Simulation summary

formula & space group & system & experiment & functional & remark & bulk modulus [GPa] \\
\hline
Mn₂HgPb & P4/mmm & - & - & PET-OMat-S (machine-learned potential) & not the ground state & 44 \\
α-Ta & - & - & bulk modulus 192 GPa (bcc) & PBE & - & 195 \\
In₂Au₃Sn₂ & C2/m & - & - & PET-OMat-S (machine-learned potential) & doubtful: it relaxed to a cell whose proportions differ from the given one's by over 8% & 51 \\
Cd₄MgSe₅ & I4̄m2 & - & - & PBEsol+D3(BJ) & - & 56 \\
ZrN & Fm3̄m & fixed TiN cell & unstrained ZrN (cubic rocksalt, Fm-3m): bulk modulus 249 GPa & PBEsol & - & 665 \\
BiSbTe₃ & R3m & - & - & PBE+D3(BJ) & - & 39 \\
MnMoGe₂ & P2₁ & - & - & MACE-MPA-0 (machine-learned potential) & - & 114 \\
SnPb₂Ge₃ & I4̄m2 & - & - & MACE-MPA-0 (machine-learned potential) & - & 34 \\
Ge2SSe & R-3m & - & - & rev-vdW-DF2 & - & 63 \\
TaNbC₂ & Pm & - & - & PET-OMAD-S (machine-learned potential) & - & 266 \\
Ga₄P₃Sb & Amm2 & - & - & r2SCAN & - & 76 \\
fcc Cu & - & - & bulk modulus 137.8 GPa & PBEsol & - & 177 \\
MgPb₂S₂Se & Immm & - & - & PBE & - & 54 \\
YP & Fm3̄m & - & - & PBEsol & - & 92 \\
HgCd₃S₃Se & P3m1 & - & - & r2SCAN & - & 58 \\
KBiTe₂ & R3̄m & fixed TlBiTe₂ cell & - & PBE & - & 31 \\